DFT results

| compound | space group | method | remark | formation energy [eV atom⁻¹] |
|---|---|---|---|---|
| Ce$_{2}$FeAlO$_{6}$ | P4/mmm | DFT (PBE) | - | -2.65 |
| Sc$_{3}$LaN | Pm$\bar{3}$m | revTPSS | doubtful: it includes the strain energy of another functional's geometry | -0.48 |
| ordered MgS0.25Se0.25Te0.5 | Amm2 | DFT-LDA | - | -1.02 |
| InGa3Te2Se2 | P3m1 | vdW-DF | doubtful: it includes the strain energy of another functional's geometry | -0.43 |